Calculated properties

Task: estimate the r²SCAN result for an O atom (bonded to 3 Ga; 3.03 Å from the defect) at interstitial H (charge +1; as a hydroxyl; nearest metals Ga at 2.4 Å, Ga at 2.5 Å, Ga at 2.6 Å, Ga at 2.6 Å and Ga at 2.7 Å) in amorphous Ga2O3 (remark: such values missed their lab check; a learned potential made the glass).
Answer: quadrupole coupling C_Q of ¹⁷O 5.80 MHz and field-gradient asymmetry η 0.13

Q: What does HSE06 on r²SCAN geometries give for an O atom (bonded to 2 Ga and 1 Zn; 3.63 Å from the defect) at interstitial H (charge -1; as a hydroxyl; nearest metals Zn at 2.2 Å, In at 2.5 Å, In at 2.7 Å, Ga at 3.3 Å and Ga at 3.3 Å) in amorphous oxide with a metal composition of In:Ga:Zn = 3:1:2 (remark: such values missed their lab check; a learned potential made the glass; the structure isn't a minimum in HSE06; it may ionize in a larger cell; metals trap two of the electrons, and in HSE06 such forms are almost never as stable as charge +1; includes a lasting rearrangement of the glass; the sign means little, as η is near 1)?
A: The quadrupole coupling C_Q of ¹⁷O is 6.31 MHz.

Q: What does r²SCAN give for an O atom (bonded to 2 In, 1 Ga and 1 Zn; 2.79 Å from the defect) at an O vacancy holding two H (charge +2; as one H on metal and a hydroxyl; the missing O was bonded to 2 In and 2 Zn; nearest metals Zn at 1.7 Å, Zn at 1.9 Å, In at 2.9 Å, In at 3.4 Å and Ga at 3.5 Å) in a-InGaZnO4 cooled at a rate of 270 × 10¹² K/s (remark: such values missed their lab check; a learned potential made the glass; includes a lasting rearrangement of the glass)?
A: The quadrupole coupling C_Q of ¹⁷O is 1.98 MHz and the field-gradient asymmetry η is 0.67.

Task: estimate the r²SCAN result for an O atom (bonded to 2 Ga at 1.79 to 1.81 Å) in amorphous oxide with a metal composition of In:Ga:Zn = 1:2:1 (quenched, defect-free, sample ID 4) (remark: such values missed their lab check; a learned potential made the glass).
Answer: quadrupole coupling C_Q of ¹⁷O -6.06 MHz and field-gradient asymmetry η 0.64

Task: estimate the r²SCAN result for an O atom (bonded to 3 In and 1 Zn; 3.79 Å from the defect) at interstitial H (charge +1; as a hydroxyl; nearest metals Zn at 2.4 Å, In at 2.5 Å, In at 2.6 Å, In at 2.7 Å and In at 2.7 Å) in amorphous oxide with a metal composition of In:Ga:Zn = 4:1:1 (remark: such values missed their lab check; a learned potential made the glass).
Answer: quadrupole coupling C_Q of ¹⁷O 1.45 MHz and field-gradient asymmetry η 0.86

Q: What does LAK on r²SCAN geometries give for an O atom (bonded to 1 In, 1 Ga and 2 Zn; 2.64 Å from the defect) at an O vacancy holding one H (charge -1; as H on metal; the missing O was bonded to 1 In, 1 Ga and 2 Zn; nearest metals Zn at 1.9 Å, Ga at 1.9 Å, In at 2.2 Å, Zn at 2.3 Å and Zn at 3.4 Å) in amorphous oxide with a metal composition of In:Ga:Zn = 5:1:6 (remark: such values missed their lab check; a learned potential made the glass; it may ionize in a larger cell; metals trap two of the electrons, and in HSE06 such forms are almost never as stable as charge +1)?
A: The quadrupole coupling C_Q of ¹⁷O is -2.51 MHz.

Task: estimate the r²SCAN result for an O atom (neighbours Ga at 1.81 Å (which has 4 O), In at 2.10 Å (6 O), In at 2.11 Å (6 O); 3.83 Å from the defect) at an O vacancy (charge +2; the missing O was bonded to 1 In and 2 Ga; nearest metals Ga at 1.8 Å, Ga at 2.2 Å, In at 2.7 Å, Ga at 3.5 Å and Ga at 3.5 Å) in amorphous In-Ga-O with In:Ga = 1:2 (remark: such values missed their lab check; a learned potential made the glass; includes a lasting rearrangement of the glass).
Answer: quadrupole coupling C_Q of ¹⁷O 5.93 MHz and field-gradient asymmetry η 0.56

Q: What does LAK on r²SCAN geometries give for an O atom (bonded to 4 In at 2.06 to 2.51 Å) in amorphous oxide with a metal composition of In:Ga:Zn = 3:1:1 (quenched, defect-free, sample ID 3) (remark: such values missed their lab check; a learned potential made the glass)?
A: The quadrupole coupling C_Q of ¹⁷O is 2.53 MHz.

Q: What does LAK on r²SCAN geometries give for an O atom (bonded to 1 Ga and 3 Zn at 1.91 to 2.23 Å) in amorphous In-Ga-Zn oxide (In:Ga:Zn = 1:3:2) (defect-free, quenched sample 5) (remark: such values missed their lab check; a learned potential made the glass; the sign means little, as η is near 1)?
A: The quadrupole coupling C_Q of ¹⁷O is -1.88 MHz.

Task: estimate the HSE06 on r²SCAN geometries result for an O atom (bonded to 1 Ga and 3 Zn; 3.78 Å from the defect) at interstitial H (charge -1; as a hydroxyl; nearest metals Zn at 2.5 Å, Zn at 2.5 Å, Zn at 2.5 Å, Zn at 2.6 Å and Zn at 3.1 Å) in amorphous oxide with a metal composition of In:Ga:Zn = 1:1:4 (remark: such values missed their lab check; a learned potential made the glass; metals trap two of the electrons, and in HSE06 such forms are almost never as stable as charge +1).
Answer: quadrupole coupling C_Q of ¹⁷O 2.44 MHz

Q: What does LAK on r²SCAN geometries give for an O atom (bonded to 2 In and 2 Zn; 3.70 Å from the defect) at interstitial H (charge +1; as a hydroxyl; nearest metals Zn at 2.4 Å, Ga at 2.5 Å, In at 2.7 Å, Zn at 2.8 Å and Ga at 3.1 Å) in amorphous oxide with a metal composition of In:Ga:Zn = 2:1:1 (remark: such values missed their lab check; a learned potential made the glass; the sign means little, as η is near 1)?
A: The quadrupole coupling C_Q of ¹⁷O is -2.56 MHz.

Task: estimate the r²SCAN result for an O atom (bonded to 1 In, 1 Ga and 2 Zn; 2.67 Å from the defect) at interstitial H (charge -1; as H on metal; nearest metals Zn at 1.7 Å, In at 1.9 Å, Zn at 3.2 Å, Ga at 3.3 Å and Ga at 3.3 Å) in amorphous oxide with a metal composition of In:Ga:Zn = 1:1:2 (remark: such values missed their lab check; a learned potential made the glass; usually not the lowest form at this charge).
Answer: quadrupole coupling C_Q of ¹⁷O -2.54 MHz and field-gradient asymmetry η 0.75

Task: estimate the LAK on r²SCAN geometries result for an O atom (of a hydroxyl; neighbours Ga at 1.93 Å (which has 4 O), In at 2.28 Å (6 O); H at 1.010 Å; 1.01 Å from the defect) at interstitial H (charge +1; as a hydroxyl; nearest metals Ga at 2.4 Å, In at 2.7 Å, Ga at 2.8 Å, In at 2.8 Å and In at 2.8 Å) in amorphous oxide with a metal composition of In:Ga:Zn = 4:2:3 (remark: such values missed their lab check; a learned potential made the glass; the sign means little, as η is near 1).
Answer: quadrupole coupling C_Q of ¹⁷O -4.28 MHz and field-gradient asymmetry η 0.85

Q: What does LAK on r²SCAN geometries give for an O atom (bonded to 2 In and 2 Ga at 1.90 to 2.33 Å) in amorphous oxide with a metal composition of In:Ga:Zn = 2:2:1 (quenched, defect-free, sample ID 1) (remark: such values missed their lab check; a learned potential made the glass)?
A: The quadrupole coupling C_Q of ¹⁷O is -1.76 MHz.

Task: estimate the LAK on r²SCAN geometries result for an O atom (bonded to 2 In and 2 Zn; to 3 In and 2 Zn without the defect; 2.62 Å from the defect) at an O vacancy holding two H (charge +2; as one H on metal and a hydroxyl; the missing O was bonded to 3 In and 1 Zn; nearest metals In at 2.0 Å, In at 2.5 Å, In at 2.6 Å, Zn at 2.6 Å and In at 3.6 Å) in amorphous oxide with a metal composition of In:Ga:Zn = 5:1:3 (remark: such values missed their lab check; a learned potential made the glass).
Answer: quadrupole coupling C_Q of ¹⁷O -1.98 MHz